Computed values

SrNiF6 [R-3m], at a pressure of 16 GPa by hybrid DFT (HSE06) => wavenumber of the lowest-lying optical phonon at the Brillouin zone centre (negative if imaginary) -104.1 1/cm
antiperovskite Ti3AlC, ε = +2.25% along [110], all other strain components zero by SevenNet-l3i5 (machine-learned potential) => wavenumber of the lowest-lying optical phonon at the Brillouin zone centre (negative if imaginary) 154.1 1/cm
WCu2Ni [Pmmm] by SOGGA (remark: doubtful) => average Fermi velocity 3.531 10⁵ m/s
TaW2CN2 [Amm2] by DFT (r2SCAN) => crystal density 15.54 g/cc, average distance from each atom to its closest neighbor 2.186 Å, unit-cell parameter a 2.859 Å, length of lattice vector b 2.917 Å, cell length c 15.08 Å, average distance from the Ta site to its 6 nearest neighbors 2.235 Å
SrRu2O6 [P-31m], strained +0.75% in shear between [1-100] and [0001] by PET-OMAD-S (machine-learned potential) => wavenumber of the lowest-lying optical phonon at the Brillouin zone centre (negative if imaginary) 124.8 1/cm
aluminum arsenate [F-43m] by DFT-PBEsol (remark: doubtful) => hole effective mass (harmonic mean over directions) 1.760 m_0
Ba4SbTe2I [I4/mmm] by MS1 => V/N 45.3 A^3/atom
Ca4Ru [Pm-3m] by vdW-DF3-opt2 => V/N 33.3 A^3/atom
MgGeTe2 [R-3m] by TASK (remark: doubtful) => electron effective mass 0.23 m_0
zircon-type BTaO4 by DFT (r2SCAN) => unit-cell parameter a 6.229 Å, cell length c 5.497 Å, crystal density 7.965 g/cc, average distance from each atom to its closest neighbor 1.567 Å [experimental value: a = 6.213, c = 5.486 Å (zircon type), density 7.86 g/cm³ (behierite)]
RbKNaSb [F-43m] by PBE0 => calculated energy gap 1.90 eV
ordered Sc0.5Al0.5N [Pmc21], +0.75% [010] uniaxial strain by DD-r2SCANH => calculated minimum direct band gap 3.703 eV